Simulation summary

Ni2CoFe2 in I4/mmm / DFT (PBEsol) / average DOS within approximately ±0.4 eV of the Fermi level: 1.179 states/eV per atom / spin polarization near the Fermi level: -26.20 % / largest on-site spin moment: 2.425 μ_B
HfMoSi in Pnma / DFT (PBEsol) / average DOS within approximately ±0.4 eV of the Fermi level: 0.438 states/eV per atom
Ag5Eu in P6/mmm / DFT (PBEsol) (remark: doubtful) / average DOS within approximately ±0.4 eV of the Fermi level: 1.045 states/eV per atom / spin polarization near the Fermi level: 59.60 %
VHfO4 in Pmc2_1 / r2SCAN meta-GGA / average DOS within approximately ±0.4 eV of the Fermi level: 0.128 states/eV per atom / spin polarization near the Fermi level: 99.52 % / largest on-site spin moment: 1.071 μ_B
Zr2Hf2CN3 in P-6m2 / RPBE / average DOS within approximately ±0.4 eV of the Fermi level: 0.260 states/eV per atom
V2HfMoO8 in Cmmm / DFT (PBE) / average DOS within approximately ±0.4 eV of the Fermi level: 0.476 states/eV per atom / spin polarization near the Fermi level: 86.90 % / largest on-site spin moment: 1.379 μ_B
Ta3B2 in P4/mbm, neutral C at an interstitial site (C(i)), 30-atom supercell / DFT-LDA / average DOS within approximately ±0.4 eV of the Fermi level: 0.268 states/eV per atom
RuIrO4 in P-421m / DFT-LDA / average DOS within approximately ±0.4 eV of the Fermi level: 0.461 states/eV per atom
ordered Hf0.8Zr0.2Se1.8Te0.2 in P3m1, neutral vacant Se site (Va(Se)) (site 5 of 9), 45-atom supercell / DFT (PBEsol) (remark: doubtful) / average DOS within approximately ±0.4 eV of the Fermi level: 0.230 states/eV per atom
AuAlGa in F-43m / PBEsol+D3(BJ) / average DOS within approximately ±0.4 eV of the Fermi level: 0.293 states/eV per atom
L12 Pd3Fe in Pm-3m, neutral Fe vacancy, 32-atom cell / r2SCAN meta-GGA / average DOS within approximately ±0.4 eV of the Fermi level: 0.698 states/eV per atom / spin polarization near the Fermi level: -37.17 % / largest on-site spin moment: 3.511 μ_B
ordered W0.5Mo0.5B2 in P-6m2, vanadium substitutional on W, x_V = 25% / r2SCAN meta-GGA / average DOS within approximately ±0.4 eV of the Fermi level: 0.297 states/eV per atom
NbMoS2Se2 in P-6m2, neutral Se-on-S antisite (Se(S)), 24-atom supercell / GFN1-xTB (tight binding) / average DOS within approximately ±0.4 eV of the Fermi level: 0.514 states/eV per atom
ordered In0.5Al0.5MnGe in P4mm, Si substitutional on Ge (Si(Ge)) (next to 1 Al, 4 In and 4 Mn), x_Si = 12.5% / DFT (PBE) / average DOS within approximately ±0.4 eV of the Fermi level: 0.524 states/eV per atom / spin polarization near the Fermi level: -2.64 % / M_tot per cell: 16.82 μ_B / largest on-site spin moment: 2.223 μ_B
Sn3Ge8C in Pm / DFT-LDA / average DOS within approximately ±0.4 eV of the Fermi level: 0.151 states/eV per atom
Al2Nb3Hf3C4 in P-3m1, N substitutional on C (N(C)) (next to 6 Nb), 1 of 12 replaced / DFT (PBE) / average DOS within approximately ±0.4 eV of the Fermi level: 0.324 states/eV per atom
LaB6 (lanthanum hexaboride) in Pm-3m, Zr substitutional on La (Zr(La)), 1 of 4 replaced / DFT (PBE) / average DOS within approximately ±0.4 eV of the Fermi level: 0.136 states/eV per atom
beta-tin / DFT (PBEsol) / average DOS within approximately ±0.4 eV of the Fermi level: 0.502 states/eV per atom
ordered In0.5Ga0.5Te in R-3m, Zn substitutional on Ga (Zn(Ga)), 1 of 7 replaced / DFT (PBEsol) / average DOS within approximately ±0.4 eV of the Fermi level: 0.385 states/eV per atom
B33 NiZr, Hf substitutional on Zr (Hf(Zr)), 1 of 12 replaced / optB88-vdW / average DOS within approximately ±0.4 eV of the Fermi level: 0.823 states/eV per atom
ordered Co2Hf0.5Zr0.5Si1.5Ge0.5 in Amm2 / DFT (PBEsol) / average DOS within approximately ±0.4 eV of the Fermi level: 0.595 states/eV per atom / ΔH_mix relative to Co4HfZrSi4 (Cmmm) and Co4HfZrGe4 (Cmmm): 1.627 meV/atom
dhcp aluminum in P6_3/mmc / SCAN / average DOS within approximately ±0.4 eV of the Fermi level: 0.398 states/eV per atom
AgSe in F-43m / DFT (PBEsol) / average DOS within approximately ±0.4 eV of the Fermi level: 0.851 states/eV per atom
Bi3Na in P6_3/mmc, neutral Bi-on-Na antisite (Bi(Na)), 24-atom supercell / DFT (PBEsol) / average DOS within approximately ±0.4 eV of the Fermi level: 0.502 states/eV per atom
CSi3 in R3m / DFT-LDA (remark: doubtful) / average DOS within approximately ±0.4 eV of the Fermi level: 0.205 states/eV per atom
ordered W0.5Mo0.5Ge0.5Si1.5 in Cm, As substitutional on Ge (As(Ge)), x_As = 16.7% / optB88-vdW / average DOS within approximately ±0.4 eV of the Fermi level: 0.170 states/eV per atom
Si6C5Ge in Pmm2, B substituting for C (site 3 of 3), 10% B / DFT (PBEsol) / average DOS within approximately ±0.4 eV of the Fermi level: 0.055 states/eV per atom
PdFe3N in Pm-3m, O substitutional on N (O(N)), x_O = 25% / DFT (PBEsol) / average DOS within approximately ±0.4 eV of the Fermi level: 0.906 states/eV per atom / spin polarization near the Fermi level: -61.28 % / M_tot per cell: 32.1 μ_B / largest on-site spin moment: 2.584 μ_B
C15 ZrV2 in Fd-3m, neutral Zr vacancy, 24-atom cell / LAK / average DOS within approximately ±0.4 eV of the Fermi level: 1.354 states/eV per atom
Ga2InAsSb2 in P3m1, Sn substitutional on Ga (Sn(Ga)) (next to 3 As and 1 Sb), 1 of 8 replaced / DFT (PBEsol) / average DOS within approximately ±0.4 eV of the Fermi level: 0.146 states/eV per atom
NiPtGe in Pmmn / DFT-LDA / average DOS within approximately ±0.4 eV of the Fermi level: 0.486 states/eV per atom
Ti2HfN3 in I4/mmm, neutral vacant N site (Va(N)) (next to 1 Hf and 5 Ti), 30-atom supercell / r2SCAN meta-GGA / average DOS within approximately ±0.4 eV of the Fermi level: 0.402 states/eV per atom